Simulation summary

Q: What does r²SCAN give for Sr on Hf's site in monoclinic HfO2 in P21/c?
A: The distance between Sr and its nearest neighbor O in the +2 charge state is 2.30 Å, the displacement of Sr from the lattice site in charge state +2 is 0.77 Å, the distance between Sr and its nearest neighbor O in the 0 charge state is 2.28 Å, the displacement of Sr from the lattice site in charge state 0 is 0.19 Å, the distance between Sr and its nearest neighbor O in the -1 charge state is 2.27 Å and the displacement of Sr from the lattice site in charge state -1 is 0.16 Å.